Crystal & Symmetry & Method & Remark & Calculated band gap [eV] \\
\hline
monoclinic Ti$_8$Cu$_3$Te (titanium copper telluride) & C2/m & HSE06+D3 & - & 0.0 \\
triclinic Er-Fe-Zn compound ErFeZn$_2$ & P$\bar{1}$ & r2SCAN meta-GGA & 4f levels left out & 0.0 \\